At the WC level, a sheet of HfZrS2Se2 (-1% biaxial strain in its plane) shows an ionization potential (IP) of 5.87 eV.
According to rev-vdW-DF2, PbAl2HfO6 in P4/mmm (on the lattice of BaAl2HfO6) has a mh* (harmonic average over directions) of 2.184 m₀.